Calculated properties

Formula  Symmetry  Case  Functional  Remark  Result
polar orthorhombic hafnia  No. 29  H_i-La_Hf, charge -1, spin 1/2, about C1 symmetry, nucleus: O with 2 Hf at 2.00 to 2.03 Å and 1 La at 2.40 Å, 2.47 Å from the atom with the most spin  r2SCAN on HSE06 geometries  this charge is never the stable one; the electron may be partly the host's own  ¹⁷O C_Q 0.92 MHz; spin density integrated over the atom's Voronoi cell 0.036 electrons
sapphire (aluminum oxide)  -  Mg_Al-C_Al, charge +3, spin 3/2, about C1 symmetry, nucleus: O with 4 Al at 1.88 to 2.07 Å, 4.46 Å from the atom with the most spin  r2SCAN on HSE06 geometries  the ground state is unsure  ¹⁷O C_Q -2.41 MHz; spin density integrated over the atom's Voronoi cell 0.240 electrons
hexagonal lanthana  -  H_i-Sr_La, charge -1, spin 1/2, about Cs symmetry, nucleus: O with 3 La at 2.32 to 2.34 Å, 1 H at 2.47 Å and 1 Sr at 2.58 Å, 2.47 Å from the atom with the most spin  r2SCAN on HSE06 geometries  this charge is never the stable one  ¹⁷O C_Q -0.72 MHz; spin density integrated over the atom's Voronoi cell 0.061 electrons
monoclinic ZrO2  P21/c  Ca on Zr's site next to a vacancy of O, charge +1, spin 1/2, on the O site with 3 Zr at a mean 2.09 Å, about C1 symmetry, nucleus: O with 4 Zr at 2.15 to 2.27 Å, 2.73 Å from the atom with the most spin  r2SCAN on HSE06 geometries  this charge is never the stable one  ¹⁷O C_Q -0.86 MHz; spin density integrated over the atom's Voronoi cell 0.021 electrons
HZO  No. 7  N_O-N_O, polar orthorhombic phase, Hf and Zr in alternate (001) planes, charge +3, spin 1/2, on the O site with 2 Hf and 1 Zr at a mean 2.11 Å and the O site with 2 Hf and 2 Zr at a mean 2.19 Å, about C1 symmetry, nucleus: O with 2 Zr at 1.97 to 2.15 Å and 1 Hf at 2.09 Å, 3.07 Å from the atom with the most spin  DFT-HSE06  the sign means little, as η is near 1  ¹⁷O C_Q 1.10 MHz; nuclear quadrupole coupling asymmetry η 0.96